Calculated properties

According to HSE06, wurtzite-type AlN with gallium substituted on 8.33% and lanthanum on 8.33% of the cation sites (stress-free, one quasi-random Al40Ga4La4N48 cell) (remark: the same calculation in r2SCAN+rVV10 missed its lab check) has an optical permittivity perpendicular to c of 4.65 and an optical permittivity along c of 4.75.
At the r²SCAN+rVV10 level, wurtzite AlN with Sc on 37.5% of the cation sites (stress-free, one quasi-random Al30Sc18N48 cell) (remark: this method missed its lab check) shows an optical permittivity perpendicular to c of 5.05 and an optical permittivity along c of 5.31.